First-principles data

## Zr2TaSn [Cmcm]
MACE-MPA-0 (machine-learned potential) results
lowest q = 0 optical phonon frequency ν_opt (minus sign if imaginary): 76.02 cm^-1

## GaB2As2Sb [P3m1]
PBEsol results
bulk modulus: 96 GPa